Relaxed structures from a DFT study of the reaction AlCl3* → AlCl2* + Cl* on Al-terminated θ-CuAl2(001) precovered with 2.2 Me-amd per nm²

They can include metastable forms and reference structures, such as a clean host or a free molecule. Learned potentials proposed many of the starting structures, and made any amorphous part.

A slab (Al80C16Cu30H36N8), relaxed in rev-vdW-DF2 with the first 60 atoms held:
170
Lattice="13.5152 0 0 0 13.5152 0 0 0 25" pbc="T T F"
Al 2.275 0.068 6
Al 5.474 0.428 6
Al 13.447 2.275 6
Al 3.131 2.635 6
Al 7.681 2.771 6
Al 10.88 3.131 6
Al 5.338 4.978 6
Al 8.537 5.338 6
Al 13.087 5.474 6
Al 2.771 5.834 6
Al 10.744 7.681 6
Al 0.428 8.041 6
Al 4.978 8.177 6
Al 8.177 8.537 6
Al 2.635 10.384 6
Al 5.834 10.744 6
Al 10.384 10.88 6
Al 0.068 11.24 6
Al 8.041 13.087 6
Al 11.24 13.447 6
Cu 0 0 7.218
Cu 9.461 1.352 7.218
Cu 5.406 2.703 7.218
Cu 1.352 4.055 7.218
Cu 10.812 5.406 7.218
Cu 6.758 6.758 7.218
Cu 2.703 8.109 7.218
Cu 12.164 9.461 7.218
Cu 8.109 10.812 7.218
Cu 4.055 12.164 7.218
Al 3.987 0.924 8.435
Al 7.186 1.284 8.435
Al 11.736 1.419 8.435
Al 1.419 1.779 8.435
Al 9.393 3.627 8.435
Al 12.591 3.987 8.435
Al 3.627 4.122 8.435
Al 6.826 4.482 8.435
Al 1.284 6.33 8.435
Al 4.482 6.69 8.435
Al 9.033 6.826 8.435
Al 12.232 7.186 8.435
Al 6.69 9.033 8.435
Al 9.889 9.393 8.435
Al 0.924 9.529 8.435
Al 4.122 9.889 8.435
Al 12.096 11.736 8.435
Al 1.779 12.096 8.435
Al 6.33 12.232 8.435
Al 9.529 12.591 8.435
Cu 0 0 9.653
Cu 9.461 1.352 9.653
Cu 5.406 2.703 9.653
Cu 1.352 4.055 9.653
Cu 10.812 5.406 9.653
Cu 6.758 6.758 9.653
Cu 2.703 8.109 9.653
Cu 12.164 9.461 9.653
Cu 8.109 10.812 9.653
Cu 4.055 12.164 9.653
Al 2.301 0.091 10.775
Al 5.46 0.406 10.835
Al 13.421 2.279 10.829
Al 3.159 2.627 10.823
Al 7.7 2.779 10.787
Al 10.867 3.122 10.845
Al 5.377 4.976 10.847
Al 8.54 5.336 10.825
Al 13.09 5.471 10.793
Al 2.824 5.828 10.772
Al 10.694 7.7 10.775
Al 0.411 8.01 10.792
Al 4.969 8.176 10.818
Al 8.163 8.554 10.803
Al 2.634 10.371 10.842
Al 5.809 10.729 10.813
Al 10.344 10.889 10.833
Al 0.074 11.232 10.79
Al 8.007 13.085 10.798
Al 11.216 13.428 10.786
Cu 13.486 0.054 12.13
Cu 1.403 4.013 12.128
Cu 10.762 5.404 12.15
Cu 2.678 8.111 12.104
Cu 12.07 9.454 12.132
Cu 9.47 1.3 12.153
Cu 5.398 2.695 12.168
Cu 6.752 6.72 12.178
Cu 8.043 10.854 12.16
Cu 4.036 12.095 12.156
Al 11.924 11.818 12.927
Al 7.134 1.101 12.952
Al 1.724 1.661 13.012
Al 12.598 3.893 12.969
Al 7.172 4.341 13.025
Al 3.733 4.397 13.008
Al 12.301 7.148 13.026
Al 9.117 7.151 13.012
Al 6.504 9.072 12.961
Al 0.848 9.563 13.035
Al 1.705 12.052 13.002
Al 1.287 6.303 13.075
Al 11.689 1.333 13.283
Al 4.253 0.737 13.403
Al 9.703 3.451 13.425
Al 4.496 6.976 13.367
Al 9.887 9.729 13.414
Al 3.931 9.857 13.365
Al 6.198 12.07 13.372
Al 9.338 12.613 13.354
N 11.642 1.437 15.242
H 13 13.363 15.227
N 4.656 0.525 15.318
N 10.244 3.313 15.315
N 4.487 7.394 15.28
N 3.554 9.542 15.274
N 10.064 10.213 15.318
N 5.875 12.04 15.317
N 9.266 12.417 15.31
H 8.667 0.904 15.387
H 3.926 2.484 15.427
H 9.241 5.148 15.423
H 5.782 5.761 15.448
H 11.077 8.383 15.409
H 7.104 10.351 15.42
H 2.932 11.529 15.472
C 11.04 2.421 15.925
C 3.875 8.405 15.913
C 12.524 0.515 15.96
C 2.9 10.595 16.05
C 9.692 11.328 15.967
C 5.228 13.017 15.972
C 8.835 0.068 16.081
C 4.164 1.656 16.112
C 9.744 4.444 16.104
C 5.085 6.326 16.088
C 10.689 9.144 16.102
C 6.476 10.953 16.092
H 1.833 10.372 16.241
H 13.331 1.038 16.503
H 4.338 5.606 16.467
H 5.716 10.277 16.518
H 10.557 4.993 16.609
H 7.884 13.4 16.611
H 3.237 1.416 16.664
H 11.54 9.509 16.702
H 11.969 13.395 16.675
H 9.589 0.393 16.815
H 4.92 2.022 16.827
H 9.972 8.635 16.771
H 8.997 4.134 16.857
H 5.665 6.726 16.936
H 7.117 11.321 16.909
H 3.399 10.776 17.016
C 11.301 2.574 17.405
C 3.531 8.264 17.379
C 9.797 11.34 17.476
C 5.148 13 17.483
H 12.105 3.314 17.567
H 2.536 8.682 17.579
H 3.529 7.216 17.689
H 10.847 11.476 17.787
H 4.158 13.336 17.82
H 5.888 0.176 17.922
H 11.617 1.635 17.868
H 10.412 2.939 17.932
H 9.461 10.384 17.898
H 5.333 12.005 17.897
H 9.208 12.142 17.93
H 4.248 8.806 18.02
